Calculated properties

r2SCAN+U+rVV10 predicts that LiV(HPO4)2 (P21212) (element: Li) has a calculated band gap with all the Li removed of 1.21 eV.